{"compound": "YCu31O48", "space_group": "No. 146", "method": "r2SCAN+U", "bulk modulus [GPa]": 196}
{"compound": "Fe2TeO6", "space_group": "P42/mnm", "method": "r2SCAN+rVV10", "magnetic moment [μB per atom]": 0.00}
{"compound": "Zn9In(CN2)10", "space_group": "No. 1", "method": "r2SCAN", "shear modulus of elasticity [GPa]": 21, "elastic modulus [GPa]": 58}
{"compound": "(310)-oriented antiperovskite La3SnC surface", "method": "r2SCAN", "remark": "perhaps lowered by a distortion", "specific surface energy [J/m²]": 0.91}
{"compound": "Mg2PI", "space_group": "P-3m1", "system": "O on P's site", "method": "the study of a defect in HSE06 (with r2SCAN+rVV10's lattice and size correction)", "HSE06 oxygen donor ionization energy [eV]": 0.62, "defect acceptor ionization energy E_A − E_V calculated with HSE06 [eV]": 2.41, "deepest defect level from the nearest band edge (HSE06) [eV]": 0.62}
{"compound": "Ti6TlB11", "space_group": "No. 187", "method": "r2SCAN", "weighted surface energy of the Wulff shape [J/m²]": 0.72, "proportion of the equilibrium particle surface occupied by the dominant facet type [%]": 85, "flatness of the crystal's equilibrium form": 11.98, "degree of elongation of the equilibrium particle shape": 1}
{"compound": "YAl4N5", "space_group": "No. 186", "method": "r2SCAN", "bulk modulus [GPa]": 184}
{"compound": "La8PdTa6MoO32", "space_group": "No. 1", "method": "r2SCANh", "E_f [eV/atom]": -3.26}
{"compound": "(331)-oriented PdAuIn2 surface", "space_group": "No. 225", "method": "r2SCAN", "specific surface energy [J/m²]": 0.60}
{"compound": "K4MgAl2SiO8", "space_group": "No. 81", "method": "r2SCAN", "volumetric mass density [g/cm³]": 2.78, "cohesive energy (E_coh) [eV/atom]": 5.14}
{"compound": "AcRhAsO", "space_group": "P4/nmm", "method": "r2SCAN", "V/N [Å^3/atom]": 19.6}
{"compound": "ordered Ga0.25Al0.75Sb", "space_group": "No. 31", "method": "r2SCAN+rVV10", "theoretical E_g [eV]": 1.01}